Simulation summary

kotulskite (PdTe) (P63/mmc), I substituting for Te, 1 in 16 by PET-OMAD-S (machine-learned potential) → ΔE_sub 0.46 eV
hP12-WB2 (P63/mmc), Ir substituting for W, 1 in 16 by DFT-LDA (remark: doubtful: it includes the strain energy of another functional's geometry) → ΔE_sub 1.81 eV
NbZrSi2As2 (P4mm), W_Zr center, 1-in-4 replacement by AM05 (remark: doubtful: it includes the strain energy of another functional's geometry) → ΔE_sub 1.74 eV
GaIr6Ru (P4/mmm), Zn_Ga center, 1-in-4 replacement by HSE (remark: doubtful: it includes the strain energy of another functional's geometry) → ΔE_sub 0.73 eV
Zn5Mg3S5Se3 (Pm), Cu_Zn center (site 4 of 5), 1-in-10 replacement by MACE-MPA-0+D3(BJ) (machine-learned potential) → ΔE_sub 1.46 eV
InSbSnS (R3m), Hg_In center, 1-in-8 replacement by r²SCAN (remark: doubtful) → ΔE_sub 1.00 eV
tetragonal AlPt3 (P4/mbm), Sc_Al center, 1-in-8 replacement by r2SCAN+SOC (remark: doubtful: it includes the strain energy of another functional's geometry) → ΔE_sub -1.19 eV
Sr2SnO4 (P42/ncm), Ta substituting for Sn, 1 in 4 by r²SCAN (remark: doubtful: the cell isn't fully relaxed) → ΔE_sub -2.53 eV
MnSn2 (I4/mcm), Ta substituting for Mn, 1 in 8 by SevenNet-l3i5 (machine-learned potential) → ΔE_sub -0.02 eV
jimboite (Mn3B2O6), S_O center (site 1 of 2), 1-in-24 replacement by HSE (remark: not the ground state) → ΔE_sub 3.84 eV
Ge2AlTaO6, Cu_Ge center in a sheet, 1-in-6 replacement by MACE-MPA-0 (machine-learned potential) → ΔE_sub 1.43 eV
hexagonal VB2, Cr_V center, 1-in-8 replacement by MACE-MPA-0 (machine-learned potential) → ΔE_sub 1.13 eV
Sn4AgPd2 (R-3m), Sb_Sn center (10-fold site), 1-in-16 replacement by r²SCAN → ΔE_sub 0.19 eV
FeSi2 (P4/mmm), Zr_Fe center, 1-in-8 replacement by BEEF-vdW (remark: doubtful) → ΔE_sub 3.10 eV
Fe5Ge3 (C2/c), Mo_Fe center (site 1 of 3), 1-in-20 replacement by r²SCAN → ΔE_sub 0.43 eV
Pd3PtFe12 (Im-3m), Au_Pd center, 1-in-6 replacement by PET-OMat-S (machine-learned potential) → ΔE_sub 0.25 eV
cubic BaFeO3 (Pm-3m), Cr substituting for Fe, 1 in 7 by r²SCAN → ΔE_sub -2.55 eV
Ir3Mo (P6_3/mmc), La_Mo center, 1-in-6 replacement by TPSS (remark: doubtful: it includes the strain energy of another functional's geometry) → ΔE_sub 1.68 eV
MoW2S5Te (P3m1), P_S center (site 2 of 5), 1-in-20 replacement by rVV10 → ΔE_sub 1.49 eV
Cs2Cd2AsBi (P4mm), Al_Cd center, 1-in-8 replacement by vdW-DF-C09 (remark: doubtful: it includes the strain energy of another functional's geometry) → ΔE_sub 0.18 eV
V4NiGaC2 (P-6m2), Sn substituting for Ga, 1 in 4 by PET-OMAD-S (machine-learned potential) → ΔE_sub 0.71 eV
Mo2Ti2S7Te (P3m1), Zr_Ti center (3-fold site), 1-in-8 replacement by DFT-LDA (remark: doubtful: it includes the strain energy of another functional's geometry) → ΔE_sub -0.03 eV
Al10MoW (P312), Cd_Al center (site 1 of 5), 1-in-30 replacement by PET-OMat-S (machine-learned potential) → ΔE_sub 1.39 eV
TaLaMg2N4 (Pmn2_1), As_N center (site 1 of 3), 1-in-16 replacement by GGA-PBEsol → ΔE_sub 1.79 eV